Simulation summary

CF adsorbate on the clean (111) surface of copper, coverage 1.14 × 10¹⁴ cm⁻², molecular state
functional: vdW-DF2
shortest interfacial C-Cu bond, adsorbate C to substrate Cu: 1.95 Å

single La atom inserted into an organosilicate glass network (SiCOH) with a 2:3 ratio of methyl groups to Si atoms, net charge +1, mean of per-cell minimum-energy sites
functional: DFT (r2SCAN)
remark: the glass is a bond-switching model
Bader charge of La: 2.21 e
M_tot: 0 Bohr magnetons

Si(111), with one H on each top Si atom, etch step (*Si)SiH3 → *SiH + SiH2(g) (SiH2 leaving), 1.15 nm² cell
functional: RPBE//r2SCAN+rVV10
remark: r2SCAN+rVV10 missed its lab check on desorption; a structure isn't fully relaxed
net reaction energy after product desorption: 2.44 eV

isolated neutral Kr–Mo diatomic system, lowest-energy state found, zero impact parameter, as a function of c.m. collision energy
functional: scalar-relativistic CCSD(T)
remark: not checked against measurements
closest-approach distance at 1 eV: 2.432 Å
closest-approach distance at 10 eV: 1.760 Å
closest-approach distance at 30 eV: 1.472 Å
closest-approach distance at 100 eV: 1.163 Å
closest-approach distance at 300 eV: 0.901 Å
closest-approach distance at 1000 eV: 0.640 Å

tetragonal (P42/nmc) Hf₀.₅Zr₀.₅O₂:Mg with Mg at a cation-site fraction of 3.12% and compensating V_O at an O-site fraction of 1.56%, polar-phase (001) in-plane lattice, ε_∥ = -3%, this phase in its lowest-energy epitaxial orientation, single quasirandom Zr₁₆Hf₁₅MgO₆₃ supercell
functional: HSE06 on r2SCAN+rVV10 geometries
remark: not checked against measurements
top of the occupied states relative to that of the polar orthorhombic Pca2_1 film, anion-aligned: -0.03 eV
conduction band edge relative to that of the polar Pca21 film, with levels aligned at the anions: 0.31 eV

Hf₀.₅Zr₀.₅O₂/SiO₂/(001) Si heterostructure, Si atom (bonded to 4 Si at 2.35 to 2.37 Å; 7.2 Å into the Si from the Si/SiO2 interface at the channel's upper face) in a stack
functional: r2SCAN ΔSCF on HSE06 geometries
remark: atoms' shifts narrowly missed their lab check; one small model of the interface; the frozen core made Si's shifts 12% too large in test molecules
ΔE_B(Si 2p) referenced to the average line position inside the silicon: 0.00 eV

the gas-phase reaction SiEt4 + HF → SiEt3F + C2H6
functional: PBE0-D3(BJ)
imaginary frequency of the transition state (absolute value): 763 cm^-1
d(F-H) of the breaking bond in the transition state: 1.266 Å
d(Si-C) of the breaking bond in the transition state: 2.213 Å
d_TS(C-H), forming bond: 1.271 Å
d_TS(Si-F), forming bond: 2.099 Å

monoclinic hafnium oxide, Agᵢ, total magnetic moment 1 μB for q = 0 and 0 μB for q = -1
functional: DD-r2SCAN
remark: one charge is never the lowest (negative U); such values missed their lab check
classical (Franck-Condon) emission energy for radiative electron capture at charge 0: 0.35 eV
vertical defect-to-conduction-band transition energy, initial charge -1: 2.94 eV

gas-phase dissociative electron attachment e⁻ + SeH(OMe) → SeH⁻ + OCH3
functional: r2SCAN-D4//ωB97X-D3(BJ)
remark: not checked against measurements
0 K thermochemical limit for the reaction: -0.16 eV

Al vacancy at the 180° domain wall on (101̄0) in wurtzite AlN, IDB*-type inversion domain wall (zigzag), defect in the -3 charge state, areal defect density 1/185 Å⁻²
functional: r2SCAN on r2SCAN+rVV10 geometries
remark: not checked against measurements; uncorrected for its images' field, which can attract the wall
binding energy of the defect to the domain wall, positive for attraction: 0.694 eV
magnitude of the defect energy difference between the two domains: 0.000 eV

NbRuP in Pnma, lattice constants ordered as b < a < c
functional: DFT (r2SCAN)
unit-cell edge length a: 6.343 Å
b lattice parameter: 3.719 Å
unit cell dimension c: 7.167 Å

the gas-phase reaction GeMe3(NEt2) → GeMe3 + NEt2
functional: r2SCAN-D4//PBE0-D3(BJ)
remark: not checked against measurements
DH_298 (bond dissociation enthalpy): 279.0 kJ/mol